DFT (r2SCAN) run on Hf3ZrNi4Ga2Sb2 (C2) finished: calculated band-gap energy = 0.57 eV
DFT (LDA) run on NbAu6Zn (P4/mmm) finished: calculated band-gap energy = 0.00 eV
hybrid DFT (HSE06) run on Sr2In3Bi2 (C2/m, no. 12) finished: calculated band-gap energy = 0.00 eV
r²SCAN+SOC run on CrB-type SrGe (Cmcm), (001) surface, 10.3 Å film finished: calculated band-gap energy = 0.00 eV